Computed values

NbSe$_{3}$ (P2$_{1}$/m)
functional: r²SCAN+D3(BJ)
formation enthalpy: -0.76 eV per atom

Ca4MgTe5 (Immm)
functional: r²SCAN
formation enthalpy: -1.72 eV per atom

MgCaSi$_{2}$P$_{4}$ (I-4)
functional: HSE06
remark: doubtful: it includes the strain energy of another functional's geometry
formation enthalpy: -0.57 eV per atom

GaCsBr$_{4}$ (Pnma)
functional: r²SCAN
formation enthalpy: -1.55 eV per atom

Ti6TaIn5 (Cmmm)
functional: PET-OMAD-S (machine-learned potential)
formation enthalpy: -0.17 eV per atom

Al$_{3}$Co$_{4}$Fe (P4/mmm)
functional: HSE06
remark: doubtful: it includes the strain energy of another functional's geometry
formation enthalpy: -0.47 eV per atom

CuCo$_{2}$Ti$_{3}$ (P4/mmm)
functional: optB86b-vdW
remark: doubtful: it includes the strain energy of another functional's geometry
formation enthalpy: -0.30 eV per atom

Co$_{2}$BaB$_{2}$ (I4/mmm)
functional: PBEsol
formation enthalpy: -0.29 eV per atom